We ran r²SCAN+rVV10 on lone lead adatom on suspended monolayer 1H-MoTe2 with a molybdenum monovacancy (at its landing site) and found that its QTAIM charge of Pb is 0.58 e, its Pb magnetic moment (Hirshfeld) is 0.01 μB, its total magnetic moment is 0.0 μB and its nearest-neighbor Pb–Te distance is 2.91 angstrom. When a Zn atom (neighbours O at 1.96, 2.03 and 2.03 Å; H at 1.68 Å; nearest metal Zn at 2.87 Å; 1.68 Å from the defect) at two interstitial H from a split H2 (charge 0; as one H on metal and a hydroxyl; the metals nearest to either H are Zn at 1.7 Å, Zn at 1.8 Å, In at 2.7 Å, Zn at 2.7 Å and Zn at 2.7 Å) in amorphous oxide with a metal composition of In:Ga:Zn = 5:1:6 is calculated with HSE06 on r²SCAN geometries (remark: such values missed their lab check; a learned potential made the glass), the electric quadrupole interaction constant C_Q(⁶⁷Zn) is 14.2 MHz and the asymmetry η_Q of the quadrupole coupling tensor is 0.84. We ran DFT (r2SCAN) on vacancy-mediated migration of antimony in ruthenium metal (space group P63/mmc, hexagonal) (occupying the Ru lattice site, associated with a missing Ru atom) and found that its Bader atomic charge of antimony in the transition-state configuration is 0.41 e, its magnetic moment of Sb at the transition state is 0 μB, its defect relaxation volume in the saddle-point configuration is 4.4 Å^3 and its minimum Sb-Ru distance at the transition state is 2.51 angstrom. When N trapped at a vacancy of W in WSi2 (space group I4/mmm) is calculated with DFT (r2SCAN) (remark: not checked against measurements), the base-10 logarithm of the number of vacancies per host atom needed to bind half of the nitrogen atoms at 100 °C is -37.2, the base-10 logarithm of the number of vacancies per host atom needed to bind half of the nitrogen atoms at 400 °C is -21.1 and the base-10 logarithm of the number of vacancies per host atom needed to bind half of the nitrogen atoms at 800 °C is -13.6.